Simulation summary

Crystal	Case	Functional	Remark	Result
the gas-phase dissociative ionization e⁻ + Mo(allyl)(CO) → Mo(allyl)⁺ + CO + 2 e⁻	-	ωB97M-V//ωB97X-D3(BJ)	not checked against measurements; a ground state's spin is unsure	thermodynamic threshold (T = 0 K) 7.37 eV
amorphous In-Ga-Zn oxide (In:Ga:Zn = 5:1:6)	O atom (bonded to 1 In, 1 Ga and 1 Zn at 1.79 to 2.07 Å), defect-free, quenched sample 3	LAK on r2SCAN geometries	such values missed their lab check; a learned potential made the glass	C_Q (e²qQ/h) of ¹⁷O 5.45 MHz
magnesium- and tin-codoped wurtzite GaN, with 25% and 25% of cation sites occupied, respectively	fully relaxed, single Ga24Mg12Sn12N48 SQS	r2SCAN meta-GGA	the same calculation in r2SCAN+rVV10 missed its lab check	ε∞ perpendicular to c 5.85; high-frequency dielectric constant parallel to the c axis 6.09
low-density a-InGaZnO4 (ρ = 5.53 g/cm³)	O vacancy (charge +1; the missing O was bonded to 3 In; nearest metals In at 1.9 Å, In at 2.0 Å, In at 2.6 Å, Ga at 2.9 Å and In at 3.1 Å)	LAK on r2SCAN geometries	not checked against measurements; a learned potential made the glass; this form is never the stable one in HSE06	standard deviation σ of the entire In, Ga and H hyperfine pattern in ESR 275.8 mT; root-mean-square width of the entire electron spin resonance spectrum arising from indium, gallium and hydrogen hyperfine interactions (neglecting the nucleus that broadens it most) 142.3 mT; effective fraction of the ~170-atom cell over which the spin is delocalised (participation ratio) 0.053
monoclinic (P21/c) Hf0.5Zr0.5O2 with Ge on 3.12% of the cation sites and uncompensated vacancies on 1.56% of the O sites	stress-free, one quasi-random Zr16Hf15GeO63 cell	r2SCAN+rVV10	-	⟨Z*⟩ of Ge 2.75 e; ⟨Z*⟩ of Hf 5.18 e; ⟨Z*⟩ of Zr 5.26 e; ⟨Z*⟩ of O -2.61 e
Cu2O(100) with 5.6 bridging OH per 100 Å² (model for the native oxide on copper)	reaction Ru(tmm)(CO)3 → Ru(tmm)(CO)2* + CO (Ru(tmm)(CO)3 = tricarbonyl(trimethylenemethane)ruthenium) at a full inhibitor layer of bis(dimethylamino)dimethylsilane (bound by SiMe2(NMe2)2 + H* → SiC4H12N* + C2H7N; 1.4 per nm²), at a gas pressure of 10 Pa, in a 1.43 nm² simulation cell	transition-state theory on rev-vdW-DF2//r2SCAN+rVV10	not checked against measurements; with estimated vibrations	log₁₀ of the net reaction rate per surface site (s⁻¹) at 150 °C, side reactions ignored -18.4; log₁₀ of the net reaction rate per surface site (s⁻¹) at 250 °C, side reactions ignored -15.2; log₁₀ of the net reaction rate per surface site (s⁻¹) at 350 °C, side reactions ignored -12.9
borophosphosilicate glass with three B and two P to 14 Si (modelled as Si28B6P4O75)	reaction P=O + HF → P(F)-OH of one molecule with one P=O bond, at one 1.46 Å bond picked for a low transition state and for a low product, with the attacked P bonded to 4 O, and the double bond's O to 1 P	rev-vdW-DF2 on r2SCAN+rVV10 geometries	not checked against measurements; the glass is a bond-switching model	pre-reactive complex energy relative to the separated reactants (free molecule and empty glass) -0.33 eV
Si(OH)2-Si + H2O2 reaction (aqueous Si-Si oxidation, Si(100) modeled as an edge of the H-terminated Si10 cage)	reactants plus 3 explicit H2O, etchant conc. 1 M, multistep oxidative route	PBE0-D3(BJ)/SMD//B3LYP-D4	this method missed its lab check	ΔG of the reactant complex vs. separated reactants (25 °C) 16.6 kJ mol⁻¹; ΔG of the adduct intermediate with respect to the separate reactants at 25 °C 67.1 kJ mol⁻¹; free energy of the second transition state (formation of the Si-O bond, cleavage of the Si-Si and O-O bonds and 2 hydrogen transfers) with respect to the isolated reactants at 25 °C 69.4 kJ mol⁻¹; ΔGPC relative to isolated reactants (T = 25 °C) -480.5 kJ mol⁻¹